Calculated properties

Compound & Space group & Theory & Remark & E$_{f}$ [eV/atom] \\
\hline
ZrNi$_{2}$Hg$_{3}$ & P6/mmm & DFT (LDA) & doubtful: it includes the strain energy of another functional's geometry & 0.18 \\
MgPd$_{2}$O$_{3}$ & C2/m & GAM & doubtful: it includes the strain energy of another functional's geometry & -0.70 \\
Li4HgP2 & R-3m & DFT-r2SCAN & - & -0.64 \\
C3H5Sb3O8 & Cmc21 & rVV10 & - & -0.71 \\
SiBiSe$_{3}$ & R$\bar{3}$ & rev-vdW-DF2 & - & -0.40 \\
Zr5AlC2 & P-6m2 & revTPSS & doubtful: it includes the strain energy of another functional's geometry & -0.65 \\
YCu$_{3}$Al$_{2}$ & Cmmm & PET-OMat-S (machine-learned potential) & - & -0.41 \\
In$_{2}$Al$_{3}$As$_{3}$P$_{2}$ & Imm2 & DFT-PBEsol & - & -0.35 \\
TaNbPd & P4/nmm & DFT-r2SCAN & - & -0.27 \\
Cs$_{2}$CaPb$_{2}$Te$_{4}$ & C2/m & DFT-r2SCAN & - & -1.08 \\
TiMo2Se2Te4 & P-6m2 & r2SCAN+rVV10 & - & -0.58 \\
CrFe$_{5}$Tl$_{2}$ & I4/mmm & PET-OMat-S (machine-learned potential) & - & 0.41 \\
NbSi3C4 & R3m & DFT-PBEsol & - & -0.04 \\
CuCN$_{2}$ (copper(II) carbodiimide) & R$\bar{3}$m & RPA@r2SCAN & - & 0.49 \\
AlZr4In5 & P4/mmm & OFR2 & doubtful: it includes the strain energy of another functional's geometry & -0.26 \\
LaScSi & I4/mmm & DFT-r2SCAN & - & -0.69 \\